Compound & Space group & Case & Functional & Remark & CBM depth below vacuum [eV] & expt. \\
\hline
Bi$_2$O$_2$Se & I4/mmm, #139 & (101) facet, 11.1 Å film & DFT-PBEsol & - & 3.3 & - \\
rutile HfO$_2$ & - & (110) facet, 10.1 Å film & DFT (LDA) & - & 4.6 & HfO2 (phase not stated): electron affinity 2.7 eV \\
KCaCO$_3$F & P$\bar{6}$m2, #187 & (11$\bar{2}$0) facet, 10.3 Å film & DFT (LDA) & - & 1.7 & - \\
Li2TaNbO6 & R-3 & (11-20) surface, 10.4 Å film & HSE06@PBE & doubtful: the cells may differ in a second way, such as a distortion that only some of them made, so their differences needn't come from the stated change & 2.8 & - \\
Pb4TeSSe2(100) slab & #139 & 6.2 Å thick film & r²SCAN+rVV10 & - & 3.0 & - \\
ordered Si$_{0.5}$Ge$_{0.5}$O$_2$ & Cmmm, #65 & (100) facet, 6.1 Å film & DFT-PBE & - & 5.2 & - \\
ordered GaTe$_{0.5}$Se$_{0.5}$ & R3m, #160 & ultrathin sheet, 3 layers & PBE+D3 & doubtful & 3.6 & - \\
hexagonal Na$_3$Sb & - & (0001) facet, 4.8 Å film & PBE+D3 & - & 1.5 & Na3Sb (hexagonal, P63/mmc): electron affinity 2.5 eV (n-type photocathode) \\
zinc-blende AlAs & F-43m & (110) surface, 18.1 Å film & DFT-PBEsol & - & 4.4 & AlAs (F-43m): electron affinity 3.5 eV (300 K) \\
AlGa$_2$As$_3$ & Cmc2$_1$, #36 & (010) facet, 3.5 Å film & HSE06@PBE & - & 3.0 & - \\
Sn$_3$SSe$_5$ & - & neutral Se vacancy (site 2 of 5) in a sheet, 27-atom cell & HSEsol & doubtful & 4.7 & - \\
Bi$_3$SbTe$_6$ & Cm, #8 & ultrathin sheet, 2 layers & HSE06@PBE & - & 4.2 & - \\
ZrS$_2$ & P2$_1$/c, #14 & (001) facet, 9.3 Å film & HSE06@PBE & - & 3.8 & - \\
LiGaS$_2$ & Pmn2$_1$, #31 & (100) facet, 13.3 Å film & DFT-PBEsol & - & 3.8 & - \\
Ge$_2$Si & C2/m, #12 & (100) facet, 17.8 Å film, hydrogen-capped & DFT-PBE & - & 3.5 & - \\
Na4SbVAs4(010) & I222 & 7.0 Å thick film & DFT-PBE & - & 3.5 & - \\
Ti$_2$Pt$_2$GeSi & R3m, #160 & (11$\bar{2}$0) facet, 10.4 Å film & r²SCANh & - & 3.9 & - \\
SnBiSbTe$_4$ & R3m, #160 & ultrathin sheet, 1 layer & r²SCAN+rVV10 & doubtful & 4.2 & - \\
Sn$_2$GeSe$_6$ & C2/m, #12 & ultrathin sheet, 1 layer & r²SCAN+rVV10 & - & 5.5 & - \\
GaAlNAs & R3m, #160 & (11$\bar{2}$0) facet, 5.4 Å film & DFT-PBEsol & - & 4.8 & - \\
AgAuTe & Cmcm & (100) surface, 8.8 Å film & DFT-PBEsol & - & 4.3 & - \\
WSTe & R3m, #160 & ultrathin sheet, 1 layer & DFT-r2SCAN & doubtful & 4.5 & - \\
monoclinic ZrO$_2$ & P2$_1$/c, #14 & (010) facet, 10.4 Å film & DFT-PBE & - & 1.6 & ZrO2 (phase not stated): electron affinity 2.5 eV \\
SnGeSi$_4$ & Imm2, #44 & (100) facet, 4.0 Å film, hydrogen-capped & HSE06@PBE & - & 2.9 & - \\